RuOsP4 in P2/m by r²SCAN shifted to the HSE06 gap => n (E ∥ b, λ = 589 nm) 4.10, refractive index (589 nm, 41° from c) 4.63, principal refractive index at 589 nm (41° from a) 4.78
AlWO4 in P21/c by r²SCAN+U shifted to the HSE06 gap => refractive index (589 nm, 16° from c) 2.27, n (E ∥ b, λ = 589 nm) 2.38, principal refractive index at 589 nm (39° from a) 2.60
Tl2SeO3 in C2/m by r²SCAN+rVV10 shifted to the HSE06 gap => refractive index (589 nm, 31° from c) 2.23, principal refractive index at 589 nm (48° from a) 2.27, n (E ∥ b, λ = 589 nm) 2.35
Rb2Ga2Se3 in C2/m by r²SCAN+rVV10 shifted to the HSE06 gap => refractive index for 589 nm light polarised parallel to the a-axis 2.52, n (E ∥ b, λ = 589 nm) 2.52, refractive index along c* at a wavelength of 589 nm 2.71
C3H10BaNO9P3 in P-1 by r²SCAN+rVV10 shifted to the HSE06 gap => refractive index at 589 nm for light polarized at 12° to b 1.62, principal refractive index at 589 nm (45° from a) 1.64, refractive index (589 nm, 40° from c) 1.66
MgCo4O8 in R3m by r²SCAN+U shifted to the HSE06 gap => refractive index perpendicular to the c axis at 589 nm 3.70, n (E ∥ c, λ = 589 nm) 2.96
BiI2F in Immm by r²SCAN+rVV10 shifted to the HSE06 gap => refractive index for 589 nm light polarised parallel to the a-axis 3.04, n (E ∥ b, λ = 589 nm) 1.95, n (E ∥ c, λ = 589 nm) 2.90
Ca3WO6 in P21/c by r²SCAN shifted to the HSE06 gap => refractive index (589 nm, 5° from c) 2.05, n (E ∥ b, λ = 589 nm) 2.08, refractive index (589 nm, nearly ⊥ bc plane) 2.08